Computed values

When HfNi₃Pt₄ (I4/mmm, tetragonal) is calculated with r2SCAN with spin–orbit coupling, the MAE/V is -3.49 MJ/m³ and the magnetic anisotropy ΔE is -1.2 meV per magnetic atom.

We ran r2SCAN with spin–orbit coupling on MnRuIrSi (F-43m) and found that its MAE/V is -1.29 MJ/m³ and its magnetic anisotropy ΔE is -0.42 meV per magnetic atom.

When LaCo₃Cu₂ (P6/mmm, hexagonal) is calculated with r2SCAN with spin–orbit coupling, the MAE/V is 0.56 MJ/m³ and the magnetic anisotropy ΔE is 0.10 meV per magnetic atom.

When CrNiPd14 (Amm2) is calculated with r2SCAN with spin–orbit coupling, the MAE/V is 0.040 MJ/m³ and the magnetic anisotropy ΔE is 0.029 meV per magnetic atom.

We ran r2SCAN with spin–orbit coupling on Sr₂V₃O₈(OH) (P2₁/m, monoclinic) and found that its MAE/V is 0.041 MJ/m³ and its magnetic anisotropy ΔE is 0.048 meV per magnetic atom.

When Mn2Cu4InSn (R-3m) is calculated with r2SCAN with spin–orbit coupling, the MAE/V is 0.011 MJ/m³ and the magnetic anisotropy ΔE is 0.0042 meV per magnetic atom.

We ran r2SCAN with spin–orbit coupling on YFeSi (P6̄2m, hexagonal) and found that its MAE/V is 0.13 MJ/m³ and its magnetic anisotropy ΔE is 0.044 meV per magnetic atom.

We ran r2SCAN with spin–orbit coupling on RhPd6Au (P4/mmm) and found that its MAE/V is 1.17 MJ/m³, its magnetic anisotropy ΔE is 0.89 meV per magnetic atom, its anisotropy field is 8.0 T, its hardness parameter κ is 3.28 and its theoretical limit of the magnetic energy product (BH)_max is 27 kJ/m³.